## TiN(111), with a full layer of O in the places of the next N, and H on one O in three, surface Ti atom (bonded to 3 O and H, and to Cl of the adsorbate; 0.6 Å above the adsorbate-free surface's top heavy atom) beside intact adsorbed TaCl5, coverage 1.08 per nm²
RPBE ΔSCF on r2SCAN+rVV10 geometries results
remark: its lab check passed, but had no case like this; an idealized termination; its calibration, in a metal, may not carry over; a bond of the surface opens
Ti 2p3/2 core-level binding energy (CLBE, Fermi-level reference, aligned to one measured peak): 455.79 eV

## pristine C54 TiSi2(001), surface Ti atom (bonded to 7 Si, and to S of the adsorbate; 0.1 Å below the adsorbate-free surface's top heavy atom) beside adsorbed atomic S, coverage 0.64 per nm²
RPBE ΔSCF on r2SCAN+rVV10 geometries results
remark: its lab check passed, but had no case like this; the thin slab distorts; the surface is metastable, as it has a lower form; its calibration, in a metal, may not carry over
Ti 2p3/2 core-level binding energy (CLBE, Fermi-level reference, aligned to one measured peak): 453.86 eV

## hydroxylated anatase TiO2 (001) facet with 4.7 singly coordinated OH groups per nm², surface Ti atom (bonded to 5 O, and to I of the adsorbate; 1.6 Å below the adsorbate-free surface's top heavy atom; one of 3 alike) beside intact adsorbed HfI4, coverage 0.78 per nm²
r2SCAN ΔSCF on r2SCAN+rVV10 geometries results
remark: its lab check passed, but had no case like this; the real surface's full reconstruction is left out; its calibration, in a metal, may not carry over; less sure, as electrons probably drifted into a level that the hole pulls down; less sure for a transition metal in a compound
E_B(Ti 2p3/2) (adsorbate-free surface E_vac = 0, calibrated to one experimental line): 463.07 eV